DFT results

According to LDA, the Va<sub>Ni</sub>[0] defect (next to 2 In, 6 Ni, 2 Sb and 1 Sn) in Ni<sub>6</sub>In<sub>2</sub>SnSb (space group Pmm2) (30-atom cell) has a density of states N(E) averaged over approximately E<sub>F</sub> ± 0.4 eV of 0.624 states/eV per atom.
According to SCAN, Li<sub>2</sub>CaZrAs<sub>4</sub> (space group P4mm) has a density of states N(E) averaged over approximately E<sub>F</sub> ± 0.4 eV of 0.259 states/eV per atom.
According to PBEsol, Sn<sub>2</sub>Si<sub>6</sub>C<sub>7</sub>Ge (space group Cm) has a density of states N(E) averaged over approximately E<sub>F</sub> ± 0.4 eV of 0.086 states/eV per atom.
At the BEEF-vdW level, the Va<sub>Pd</sub>[0] defect (site 5 of 5) in Pd<sub>12</sub>AuIn<sub>3</sub> (space group P4/mmm) (32-atom cell) shows a density of states N(E) averaged over approximately E<sub>F</sub> ± 0.4 eV of 0.761 states/eV per atom.
At the MGGAC level, MnPd<sub>6</sub>In (space group P4/mmm) shows a density of states N(E) averaged over approximately E<sub>F</sub> ± 0.4 eV of 0.712 states/eV per atom, a degree of spin polarisation around E<sub>F</sub> of -11.43 % and a highest spin moment of any atom of 4.189 μ_B.
According to PBEsol, La6Sc3Pd2Ir10Sb9 (space group P2) (far pair) has a density of states N(E) averaged over approximately E<sub>F</sub> ± 0.4 eV of 0.632 states/eV per atom.
According to PBEsol, V<sub>5</sub>Pd<sub>7</sub> (space group C2/m) has a density of states N(E) averaged over approximately E<sub>F</sub> ± 0.4 eV of 0.989 states/eV per atom, an arithmetic mean of the Voigt and Reuss shear moduli of 90.59 GPa, a Young's modulus E in the Hill approximation of 238.9 GPa, a VRH Poisson's ratio of 0.319, an isotropic aggregate V<sub>P</sub> of 5.822 km/s and a polycrystalline transverse sound velocity of 3.003 km/s.
According to r²SCAN, Ca substituting for Y (13-fold site) in MgY2 (space group P4/mmm) (1 in 16) has a density of states N(E) averaged over approximately E<sub>F</sub> ± 0.4 eV of 1.219 states/eV per atom.
At the HISS level, the Li<sub>i</sub>[0] defect in Sc<sub>2</sub>AsSb (space group P6<sub>3</sub>/mmc) (32-atom cell) shows a density of states N(E) averaged over approximately E<sub>F</sub> ± 0.4 eV of 0.188 states/eV per atom.
According to r2SCAN-L, the Re<sub>Al</sub> defect (site 2 of 2) in D022 vanadium trialuminide (1 in 27) has a density of states N(E) averaged over approximately E<sub>F</sub> ± 0.4 eV of 0.446 states/eV per atom.
At the SCAN level, RuPd<sub>2</sub>O<sub>6</sub> (space group P-31m) shows a density of states N(E) averaged over approximately E<sub>F</sub> ± 0.4 eV of 0.358 states/eV per atom, a degree of spin polarisation around E<sub>F</sub> of -96.59 % and a highest spin moment of any atom of 1.461 μ_B.
According to PBEsol, a neutral Ge-on-Ca antisite (8-fold site) in Ca4Ag3Ge (space group R-3m) (32-atom cell) has a density of states N(E) averaged over approximately E<sub>F</sub> ± 0.4 eV of 0.425 states/eV per atom.
According to r2SCAN+rVV10, Nb<sub>3</sub>Ru<sub>5</sub>B<sub>2</sub> (space group P4/mbm) has a density of states N(E) averaged over approximately E<sub>F</sub> ± 0.4 eV of 0.253 states/eV per atom.
According to MS2, AgPdAu<sub>2</sub>Sn<sub>16</sub> (space group P2) has a density of states N(E) averaged over approximately E<sub>F</sub> ± 0.4 eV of 0.415 states/eV per atom.
According to PBEsol, the Sn<sub>Fe</sub>[0] defect in Sr<sub>3</sub>Fe<sub>2</sub>SnO<sub>9</sub> (space group P-3) (45-atom cell) has a density of states N(E) averaged over approximately E<sub>F</sub> ± 0.4 eV of 0.236 states/eV per atom, a degree of spin polarisation around E<sub>F</sub> of -34.98 %, a total magnetic moment per cell of 17.87 μ_B and a highest spin moment of any atom of 2.925 μ_B.
According to r²SCAN, SrLa2Bi9 (space group P4/mmm) has a density of states N(E) averaged over approximately E<sub>F</sub> ± 0.4 eV of 0.516 states/eV per atom.
According to r2SCAN+SOC, the Bi<sub>Mg</sub>[0] defect in Mg<sub>4</sub>Bi<sub>3</sub> (space group I-43d) (28-atom cell) has a density of states N(E) averaged over approximately E<sub>F</sub> ± 0.4 eV of 0.367 states/eV per atom.
At the optB88-vdW level, the Ru<sub>V</sub> defect (7-fold site) in V<sub>5</sub>S<sub>4</sub> (space group I4/m) (20% Ru) shows a density of states N(E) averaged over approximately E<sub>F</sub> ± 0.4 eV of 0.706 states/eV per atom.
At the r2SCAN+rVV10+SOC level, the Va<sub>Al</sub>[0] defect in BaZn<sub>2</sub>Al (space group R-3m) (32-atom cell) shows a density of states N(E) averaged over approximately E<sub>F</sub> ± 0.4 eV of 0.614 states/eV per atom.
At the HISS level, the N<sub>i</sub>[0] defect in CaScGa (space group P4/nmm) (24-atom cell) shows a density of states N(E) averaged over approximately E<sub>F</sub> ± 0.4 eV of 0.523 states/eV per atom.
According to PBEsol, In substituting for Si in PtNiSi (space group P4/nmm) (1 in 8) has a density of states N(E) averaged over approximately E<sub>F</sub> ± 0.4 eV of 0.196 states/eV per atom.
According to mBEEF, a neutral Ga vacancy (site 4 of 6) in Ga3AlN3P (space group P3m1) (48-atom cell) has a density of states N(E) averaged over approximately E<sub>F</sub> ± 0.4 eV of 0.171 states/eV per atom.
According to HSE06, the Y<sub>Rh</sub>[0] defect (site 2 of 3) in La<sub>2</sub>YRh<sub>4</sub>Sb<sub>3</sub> (space group P-4m2) (30-atom cell) has a density of states N(E) averaged over approximately E<sub>F</sub> ± 0.4 eV of 0.418 states/eV per atom.
According to AM05, nickel digermanide (NiGe<sub>2</sub>) (space group Fm-3m) has a density of states N(E) averaged over approximately E<sub>F</sub> ± 0.4 eV of 0.380 states/eV per atom.
According to MS-B86bl, the Y<sub>i</sub>[0] defect in Y<sub>2</sub>Ge<sub>3</sub> (space group Immm) (25-atom cell) has a density of states N(E) averaged over approximately E<sub>F</sub> ± 0.4 eV of 0.447 states/eV per atom.
At the r2SCAN+SOC level, the Ti<sub>Pt</sub> defect in CaF2-type platinum dialuminide (1 in 8) shows a density of states N(E) averaged over approximately E<sub>F</sub> ± 0.4 eV of 0.471 states/eV per atom.
At the BEEF-vdW level, Pt<sub>2</sub>S<sub>3</sub>Te (space group P1) shows a density of states N(E) averaged over approximately E<sub>F</sub> ± 0.4 eV of 0.210 states/eV per atom.
At the GAM level, the Ru<sub>Ti</sub> defect (site 2 of 2) in gamma-trititanium pentoxide (1 in 12) shows a density of states N(E) averaged over approximately E<sub>F</sub> ± 0.4 eV of 0.565 states/eV per atom, a degree of spin polarisation around E<sub>F</sub> of 65.67 %, a total magnetic moment per cell of 5.939 μ_B and a highest spin moment of any atom of 0.635 μ_B.
According to optB86b-vdW, the Ta<sub>Nb</sub> defect (site 8 of 8) in Nb<sub>8</sub>As<sub>3</sub>P<sub>5</sub> (space group Pmm2) (6.25% Ta) has a density of states N(E) averaged over approximately E<sub>F</sub> ± 0.4 eV of 0.287 states/eV per atom.
At the r²SCAN level, Ag substituting for Mn (next to 1 Fe, 8 Ni and 3 Pt) in Mn3FePt2Ni6 (space group Pmm2) (1 in 6) shows a density of states N(E) averaged over approximately E<sub>F</sub> ± 0.4 eV of 0.635 states/eV per atom, a degree of spin polarisation around E<sub>F</sub> of -32.75 %, a total magnetic moment per cell of 33.65 μ_B and a highest spin moment of any atom of 3.736 μ_B.
According to r2SCAN+rVV10, Ir<sub>2</sub>NiCu<sub>2</sub>Al<sub>3</sub> (space group Cmm2) has a density of states N(E) averaged over approximately E<sub>F</sub> ± 0.4 eV of 0.486 states/eV per atom.
According to HSE06, a neutral Zr vacancy (11-fold site) in Zr6SnBi2 (space group P31m) (27-atom cell) has a density of states N(E) averaged over approximately E<sub>F</sub> ± 0.4 eV of 0.354 states/eV per atom.